| Compound | Case | Functional | Remark | Result |
|---|---|---|---|---|
| baddeleyite-type hafnium(IV) oxide | hydrogen interstitial paired with an yttrium-on-hafnium substitution, charge +1, spin 1/2, about C1 symmetry, nucleus: O with 3 Hf at 2.05 to 2.14 Å, 2.68 Å from the atom with the most spin | PBEsol on HSE06 geometries | - | isotropic ¹⁷O hyperfine coupling a -2.40 MHz; axial ¹⁷O hyperfine coupling b (A∥ = a + 2b) -9.35 MHz; quadrupole coupling eQVzz/h of ¹⁷O -0.08 MHz; net spin on the atom (in its Voronoi cell) 0.059 electrons |
| alpha-aluminum(III) oxide | germanium-on-aluminum substitution paired with a carbon-on-aluminum substitution, charge +1, spin 1/2, about C3 symmetry, nucleus: O with 4 Al at 1.84 to 1.97 Å, 2.57 Å from the atom with the most spin, mean of 3 alike | r2SCAN on HSE06 geometries | in a test radical the isotropic part was over 25% off the all-electron value | isotropic ¹⁷O hyperfine coupling a -7.91 MHz; axial ¹⁷O hyperfine coupling b (A∥ = a + 2b) -2.98 MHz |